First-principles data

compound & space group & functional & result \\
\hline
KNpCl6 & P-31c & r2SCAN+rVV10 & formation energy -1.99 eV per atom \\
calcium lanthanum silicide CaLaSi & Pnma, orthorhombic & r²SCAN & shear modulus 28.5 GPa; Young's modulus 71.4 GPa; Poisson ratio 0.26; density 3.98 g/cm³; hydrostatic bulk modulus 48.6 GPa; universal anisotropy index 0.26 \\